According to r2SCAN+rVV10, bare NiAl(110) following bromine adsorption, 4.3 × 10¹⁴ cm⁻² Br added (cell area 0.92 nm²) (remark: from a provisional projection) has an ICOHP_avg,before of retained Al–Ni back bonds for surface Al that ends up bonded to 1 added Br of -1.42 eV and a mean ICOHP of the intact Al–Ni back bonds after modification, for surface Al bonded to 1 added Br of -1.32 eV.
At the r2SCAN+rVV10 level, Ni(111) + 1.6 H/nm² (adsorbed on the bare surface) (cell area 0.62 nm²) (remark: from a provisional projection) shows an initial mean ICOHP of intact Ni–Ni backbonds, surface Ni later bonded to 1 added H of -1.09 eV and an average back-bond ICOHP to Ni after surface modification (unbroken bonds, surface Ni with 1 added H) of -1.01 eV.